First-principles data

DFT-HSE06 gives Na3(N3)2F [P-3m1] an E_f of -0.56 eV/atom.

HSE06+D3 predicts that Li2(NH2)Br [Pmmn, No. 59] has an E_f of -0.94 eV/atom.